At the LAK on r²SCAN geometries level, a Ga atom (bonded to 4 O; 2.99 Å from the defect) at interstitial H (charge -1; as H on metal; nearest metals Zn at 1.6 Å, Zn at 1.7 Å, Ga at 3.0 Å, In at 3.1 Å and Zn at 3.1 Å) in a-InGaZnO4 at a low density of 5.24 g/cm³ (remark: such values missed their lab check; a learned potential made the glass; usually not the lowest form at this charge; includes a lasting rearrangement of the glass) shows a ⁷¹Ga QCC (C_Q) of 19.3 MHz.
At the LAK on r²SCAN geometries level, a Ga atom (bonded to 5 O at 1.88 to 1.94 Å) in a-In-Ga-O (cation ratio In:Ga = 1:1) (defect-free, quenched sample 3) (remark: such values missed their lab check; a learned potential made the glass) shows a ⁷¹Ga QCC (C_Q) of 9.2 MHz.